| Crystal | System | Theory | Remark | ΔS_ads^harm at 250 °C, 1 bar [J/(mol K)] |
|---|---|---|---|---|
| a-HfO2 with 6.7 OH nm⁻², bearing O-Ru(C5H5)* from O-H* + RuCp2 → O-Ru(C5H5)* + CpH | H2 adsorbed, 1.19 nm² supercell | r²SCAN+rVV10 | one patch of a glass that a learned potential made; the reference surface relaxed to a lower form | -123 |